Computed values

HfTiSi3Ge (Cm), neutral Ge vacancy (next to 4 Hf, 2 Si and 2 Ti), 24-atom cell | BLYP | DOS near E_F (about ±0.4 eV) 0.314 states/eV per atom
PdNb2S6, neutral S vacancy (site 2 of 3) in a sheet, 27-atom cell | DFT-PBEsol | workfunction 5.66 eV